Crystal  Space group  System  Method  Remark  Electron affinity [eV]
rhombohedral CsAcSSe  R3m  (11$\bar{2}$0) surface, slab thickness = 8.9 Å  LAK  -  1.69
anticotunnite lithia  -  (001) surface, slab thickness = 8.7 Å  DFT-r2SCAN  -  0.87
Te2Se  -  neutral Te vacancy (6-fold site) in a sheet, 48-atom cell  DFT-PBEsol  doubtful  4.78
monoclinic CdHgZnS$_3$  P2$_1$  (100) surface, slab thickness = 6.0 Å  DFT-PBEsol  -  4.01
hexagonal lutetium scandate  P6$_3$/mmc  (11$\bar{2}$0) surface, slab thickness = 3.5 Å  DFT-r2SCAN  -  2.03
Cd4HgS3Te2  Cm  (010) surface, 6.5 Å film  SCAN+rVV10  -  4.02
Mg3SSe2  Immm  (100) surface, 5.7 Å film  DFT-HSE06  -  3.93
As$_2$S$_2$Se  -  phosphorus substituting for arsenic (site 2 of 2) in a sheet, site fraction 1/8  HISS  doubtful  3.16
tetragonal ordered Rb$_{0.5}$Li$_{0.5}$Cl  P4/nmm  (100) surface, slab thickness = 11.8 Å  DFT-r2SCAN  -  1.01
monoclinic BaAgVTe$_3$  P2$_1$/m  (100) surface, slab thickness = 7.8 Å  MS1  -  4.19
tetragonal Sr$_3$PbTe$_4$  P4/mmm  (110) surface, slab thickness = 9.8 Å  DFT-r2SCAN  -  2.98
rhombohedral BZO  R$\bar{3}$c  (10$\bar{1}$0) surface, slab thickness = 5.1 Å  DFT-HSE06  -  1.18
Sr2AuBi  -  (110) film, about 8 Å thick, with As for the outermost Bi  optB88-vdW  -  3.00
double perovskite MgLa$_2$ZrO$_6$  -  (010) surface, slab thickness = 8.6 Å  DFT-PBEsol  -  2.18
tetragonal Na$_2$CdSiSe$_4$  I$\bar{4}$2m  (100) surface, slab thickness = 11.2 Å  r2SCAN+rVV10  -  3.54
trigonal RbPbTlBr$_6$  P312  (11$\bar{2}$0) surface, slab thickness = 11.3 Å  PBEsol+D3(BJ)  -  4.99
Ga2AsBi  I-42d  (110) surface, 6.4 Å film  DFT-HSE06  -  4.32
monoclinic Ba$_2$SrAl$_2$As$_4$  C2/m  (010) surface, slab thickness = 6.2 Å  HSE12s  -  2.75
hexagonal Na$_3$Ba$_3$PBi$_2$  P$\bar{6}$2m  (10$\bar{1}$0) surface, slab thickness = 7.2 Å  HISS  -  2.66
monoclinic Cd$_4$HgSeTe$_4$  Cm  (010) surface, slab thickness = 9.1 Å  DFT-HSE06  -  3.81
orthorhombic copper germanate  Pmma  isolated sheet, 1-layer slab  HSE06+D3(BJ)  not the ground state  4.67
NaAlI4  I-4  (100) surface, 17.8 Å film  HISS+SOC  -  2.29
rhombohedral copper aluminium diselenide  R3m  (11$\bar{2}$0) surface, slab thickness = 5.9 Å  DFT-r2SCAN  -  4.92
orthorhombic CsTlCu$_2$Cl$_4$  I222  (010) surface, slab thickness = 11.9 Å  HISS  -  2.38